First-principles data

compound, case, theory, remark, quadrupole coupling C_Q of ¹⁷O [MHz]
amorphous form of InGaZnO₄, "O atom (bonded to 1 In, 1 Ga and 1 Zn; 2.84 Å from the defect) at an O vacancy holding one H (charge -1; as H on metal; the missing O was bonded to 3 In and 1 Zn; nearest metals Zn at 1.5 Å, Zn at 1.7 Å, Zn at 1.8 Å, Zn at 2.4 Å and Zn at 3.2 Å)", HSE06 on r2SCAN geometries, "such values missed their lab check; a learned potential made the glass; metals trap two of the electrons, and in HSE06 such forms are almost never as stable as charge +1; includes a lasting rearrangement of the glass", -3.79